Computed values

1. ordered Mg$_{0.5}$Zn$_{0.5}$S [Pna2$_1$]: first-order quasi-harmonic phonons in HSE06 (with r2SCAN's k-mesh correction) volume at 300 K with vibrations by HSE06 21.53 Å³ per atom, share of the positive part of the expansion at 300 K that modes with a negative Grüneisen parameter cancel, by HSE06 16 %
2. Mg$_3$TeSe$_2$ [Immm]: r2SCAN+rVV10 shear modulus 42 GPa, Young's modulus 102 GPa
3. Ag$_2$BeSnSe$_4$ [I-42m]: r²SCAN shear modulus 18 GPa, Young's modulus 50 GPa
4. YIr3 [R-3m], (10-14) surface: r²SCAN surface energy 2.2 J/m2
5. B20 RuGe, temperature: 300: Boltzmann equation in PET-MAD, on a structure that the potential relaxed and DFT didn't share of the lattice thermal conductivity that is tunnelling between modes at 300 K by the Boltzmann equation in a learned potential 2.90 %, share of the heat-carrying phonons' scattering that is by four-phonon collisions at 300 K by the Boltzmann equation in a learned potential 7.0 %, free path beyond which half of the heat is carried at 300 K by the Boltzmann equation in a learned potential 25.2 nm, lattice thermal conductivity along a at 300 K by the Boltzmann equation in a learned potential 6.51 W/(m K), lattice thermal conductivity along b at 300 K by the Boltzmann equation in a learned potential 6.51 W/(m K), lattice thermal conductivity along c at 300 K by the Boltzmann equation in a learned potential 6.51 W/(m K)
6. ordered GaAs$_{0.75}$P$_{0.25}$ [P-43m]: PBEsol, with HSE06's band energies acoustic phonons' share of the electrons' resistance, to the nearest 5% 10 %, momentum relaxation time of electrons 340 fs, electron mobility from full matrix elements, along the best axis 7000 cm²/(V s), size of the Seebeck coefficient with 10¹⁸ electrons per cm³, by that model 150 μV/K, electrons' density-of-states mass on HSE06's bands 0.09 mₑ, weighted electron mobility, the mobility times the density-of-states mass to the power 3/2 180 cm²/(V s)
7. BaTi4O9 [P4/n]: HSE06 calculated least direct gap 4.84 eV, calculated band gap with spin-orbit coupling 4.82 eV, density 3.59 g/cm³, energy above competing phases 109 meV/atom [lab value: BaTi4O9 (Pmmn): band gap = 3.7 eV, density = 4.55 g/cm³ (298 K)]
8. ZnSnNb2O8 [C2/c], temperature: 300, grain: 20, mass of: Sn, mass: 47.9: Boltzmann equation in the hybrid HSE06, with Sn's mass set to 47.9 share of the lattice thermal conductivity that is tunnelling between modes at 300 K by the Boltzmann equation in HSE06, with one element's mass changed 15.15 %, share of the heat-carrying phonons' scattering that is by four-phonon collisions at 300 K by the Boltzmann equation in HSE06, with one element's mass changed 11.5 %, free path beyond which half of the heat is carried at 300 K by the Boltzmann equation in HSE06, with one element's mass changed 24.5 nm, lattice thermal conductivity along a at 300 K by the Boltzmann equation in HSE06, with one element's mass changed 4.28 W/(m K), lattice thermal conductivity along b at 300 K by the Boltzmann equation in HSE06, with one element's mass changed 3.22 W/(m K), lattice thermal conductivity along c at 300 K by the Boltzmann equation in HSE06, with one element's mass changed 5.72 W/(m K)
9. Ba4RhO6 [I4/mmm]: r²SCAN density 6.45 g/cm³, energy above competing phases 15 meV/atom, cohesive energy 5.16 eV/atom, states at Fermi level 0.24 per eV per atom
10. Pt$_3$GaB [R32]: r²SCAN volume 15 Å³/atom
11. CaCo$_2$F$_6$ [P-31m]: r2SCAN+U (remark: the magnetic order is undecided) largest atomic moment 2.65 μB, magnetisation 0.59 T, lead of parallel spins over the best other order 0.0 meV per magnetic atom
12. Ra$_{10}$(PO$_4$)$_6$S [P-3]: r²SCAN volume 18 Å³/atom
13. Cu$_2$MgSnTe$_4$ [I-4], temperature: 300: r2SCAN+rVV10 lattice thermal conductivity in its best direction at 300 K by the Boltzmann equation in r2SCAN 6.38 W/(m K), mean lattice thermal conductivity with one isotope of each element at 300 K by the Boltzmann equation in r2SCAN 6.47 W/(m K), share of the heat-carrying phonons' scattering that is by four-phonon collisions at 300 K by the Boltzmann equation in r2SCAN 18.8 %, free path beyond which half of the heat is carried at 300 K by the Boltzmann equation in r2SCAN 141.6 nm, lattice thermal conductivity along a at 300 K by the Boltzmann equation in r2SCAN 6.38 W/(m K), lattice thermal conductivity along b at 300 K by the Boltzmann equation in r2SCAN 6.38 W/(m K)
14. ScOsSi [P-62m], NM calculation: r²SCAN density 9.52 g/cm³, cohesive energy 6.49 eV/atom, states at Fermi level 0.22 per eV per atom
15. Lu$_5$Ni$_2$Sn [I4/mcm], NM calculation: r²SCAN bulk modulus 72 GPa
16. (0001) HfZn$_3$ surface [P6$_3$/mmc]: r2SCAN+rVV10 work function 4.0 eV
17. stannite Cu2CdSiTe4 [I-42m]: HSE06 least vertical distance from the electrons' band to the next, near its edge, in HSE06, up to 5 eV 0.77 eV
18. ilmenite-type sodium metabismuthate: HSE06+D3 calculated least direct gap 3.01 eV, density 6.80 g/cm³, energy above competing phases 13 meV/atom [lab value: density = 6.5 g/cm³ (given as relative density)]
19. NbMnPd$_6$ [P4/mmm]: r²SCAN density 10.77 g/cm³, energy above competing phases 48 meV/atom, cohesive energy 4.68 eV/atom, states at Fermi level 0.26 per eV per atom
20. pyrochlore lanthanum stannate: HSEsol volume 14 Å³/atom
21. CdIn$_2$Pb$_3$ [Cmmm]: Meep, on r2SCAN wire-grid extinction ratio at 248 nm 14.3 dB, wire-grid transmittance at 248 nm 49 %
22. ordered ZnSe$_{0.25}$S$_{0.75}$ [R3m]: r2SCAN+rVV10 formation energy -0.9 eV/atom
23. ZrGeO$_3$ [R-3]: HSE06+D3 volume 15 Å³/atom
24. Ga2TeS2 [Cc], (130) surface: r2SCAN+rVV10 surface energy 0.5 J/m2